| Crystal | Space group | Case | Theory | Remark | Result | experimental value |
|---|---|---|---|---|---|---|
| orthorhombic GaRu5 | Cmmm, orthorhombic | - | r²SCAN | - | density of electronic states g(E) within roughly 0.2 eV on either side of the Fermi level 1.180 states/eV per atom; modulus of rigidity (Hill average) 99.74 GPa; Young's modulus E in the Hill approximation 266.5 GPa; Poisson's ratio (Hill) 0.336; aggregate compressional wave velocity V_P 5.904 km s⁻¹; aggregate shear-wave velocity V_S 2.935 km s⁻¹ | - |
| tetragonal Pt2YLaB2N2 | P4mm, tetragonal | - | PBEsol | - | density of electronic states g(E) within roughly 0.2 eV on either side of the Fermi level 0.277 states/eV per atom; modulus of rigidity (Hill average) 98.29 GPa; Young's modulus E in the Hill approximation 252.5 GPa; C11 282.7 GPa; C12 169.1 GPa; C13 113.1 GPa | - |
| tetragonal Ru2ScP2 | I4/mmm, tetragonal | - | PBEsol | - | density of electronic states g(E) within roughly 0.2 eV on either side of the Fermi level 0.391 states/eV per atom; modulus of rigidity (Hill average) 98.77 GPa; Young's modulus E in the Hill approximation 254.9 GPa; C11 352.5 GPa; C12 147.3 GPa; C13 120.5 GPa | - |
| Co2Si3 | P-3m1 | - | OFR2 | - | density of electronic states g(E) within roughly 0.2 eV on either side of the Fermi level 0.307 states/eV per atom | - |
| tetragonal AlCa4As | P4/mmm, tetragonal | - | LDA | - | density of electronic states g(E) within roughly 0.2 eV on either side of the Fermi level 0.408 states/eV per atom | - |
| tetragonal In4CuNi | P4/mmm, tetragonal | - | rMS-RPBEl | - | density of electronic states g(E) within roughly 0.2 eV on either side of the Fermi level 0.352 states/eV per atom | - |
| Ag3Al5 | Fmm2 | - | r²SCAN | doubtful | density of electronic states g(E) within roughly 0.2 eV on either side of the Fermi level 0.340 states/eV per atom | - |
| B2 ZnMn | - | on the lattice of MnAl | HISS | - | density of electronic states g(E) within roughly 0.2 eV on either side of the Fermi level 0.251 states/eV per atom; electron spin polarization in an energy window around E_F -24.06 %; largest atomic spin magnetic moment 4.369 Bohr magnetons | unstrained Mn0.50Zn0.50 (alloy, β1, CsCl type, Pm-3m): ordered moment = 3.4 μB (for Mn, canted, total Mn moment, neutron diffraction) |